DFT results

AgAu$_2$ in Immm by DFT (r2SCAN) → ε$_1$ at 633 nm -14, imaginary part of the dielectric constant at a wavelength of 633 nm 2.4
Ti3InO in Pm-3m by DFT (r2SCAN) → calculated band-gap energy 0.0 eV
Gd2ZrO5 in Cmcm by DFT (r2SCAN) → splitting between the top valence band and the next same-spin band 0.22 eV
CaLa$_2$Bi$_3$ in Immm by r²SCAN+rVV10 → imaginary dielectric function ε$_2$ (interband only) at 3 eV 8.9, imaginary dielectric function ε$_2$ (interband only) at 5 eV 11
C15H14ClN3O5 in P-1 by r²SCAN+rVV10 → C 2p orbital occupancy per atom 2.7, C 2p-band center vs. VBM (occupied states) -5.05 eV, H 1s orbital occupancy per atom 0.6, H 1s-band center vs. VBM (occupied states) -6.02 eV, O 2p orbital occupancy per atom 4.5, O 2p-band center vs. VBM (occupied states) -3.93 eV
C$_9$H$_{15}$GdO$_{12}$ in Cc by r²SCAN+rVV10 → C 2p orbital occupancy per atom 2.5, C 2p-band center vs. VBM (occupied states) -4.71 eV, O 2p orbital occupancy per atom 4.9, O 2p-band center vs. VBM (occupied states) -3.48 eV
Ca3Au9In2 in Immm by DFT (r2SCAN) → smallest gold–gold separation d$_{min}$ 2.69 Å, minimum gold–indium bond distance d$_{min}$ 2.81 Å, minimum calcium–gold bond distance d$_{min}$ 3.12 Å
CaBiCuS3 in P21/m by r²SCAN shifted to the HSE06 gap with spin–orbit coupling → calculated energy difference ΔE (absorption onset minus band gap) 0.36 eV, direct optical absorption onset E$_{onset}$ at 10 μm⁻¹ 2.31 eV, α at 589 nm (direct transitions only) 3.7 per μm, ideal solar conversion efficiency of a 0.5 micron thick PV cell without phonon-assisted absorption 23.6 %